Calculated properties

## hydroxylated α-Al2O3(0001) slab carrying 15.3 bridging OH groups per square nanometer of surface, Al atom (in C2H6Al; bonded to 2 C, and to 2 O of the surface) of the adsorbed product of the step O-H* + AlMe3 → O-AlMe2* + CH4, coverage 0.73 × 10¹⁴ cm⁻²
r2SCAN ΔSCF on r2SCAN+rVV10 geometries results
remark: its lab check passed, but had no case like this; the product may have lower forms
XPS chemical shift of Al 2p3/2 from the substrate component: -0.25 eV
initial-state part of BE(Al 2p3/2) − BE(substrate Al 2p3/2): -0.47 eV

## amorphous SiO2 surface with an OH density of 4.1 nm⁻², reaction O-H* + O-Si(nPr)(OMe)2* → (O)2Si(nPr)(OMe)* + MeOH (later ligand exchange; following O-H* + Si(nPr)(OMe)3 → O-Si(nPr)(OMe)2* + MeOH; the grafted Si is bonded to one O of the surface), 1.45 nm² simulation cell
transition-state theory on RPBE//r2SCAN+rVV10 results
remark: r2SCAN+rVV10 missed its lab check on barriers; one patch of a glass that a learned potential made
lg(k/s⁻¹) at 100 °C: -5.7
lg(k/s⁻¹) at 200 °C: -2.1
lg(k/s⁻¹) at 300 °C: 0.2
lg(k/s⁻¹) at 400 °C: 1.8

## m-HfO2, Ta_Hf–Sn_Hf pair, net magnetization 1 μB (q = 0), 0 μB (q = -1)
HSE06 + one-dimensional multiphonon theory results
remark: one charge is never the lowest (negative U); such values missed their lab check badly, and real capture can be far faster
σ_n (direct multiphonon, 300 K, q = 0): 2.8e-15 cm²
σ_n (direct multiphonon, 150 K, q = 0): 2.2e-15 cm²
σ_n (direct multiphonon, 450 K, q = 0): 4.1e-15 cm²
nonradiative electron capture coefficient at 300 K, direct multiphonon emission, for a center initially in charge state 0: 2.7e-08 cm³/s
activation energy of the electron capture cross-section near 300 K, charge state 0: 0.02 eV

## Cl-terminated Si(100)-(2×1) (one Cl per dimer atom), one impact of a neutral 50 eV Kr atom, straight down the normal, aimed 1.91 Å off the Si atom sitting 1.2 Å below the top and 0.14 Å off the Si atom sitting 2.5 Å below the top, slab at 0 K, depth measured downward from the host's highest atom, negative above
r2SCAN molecular dynamics results
remark: the slab is thin for this impact; one trajectory, not a mean
projectile depth at 796.2 fs: -4.44 Å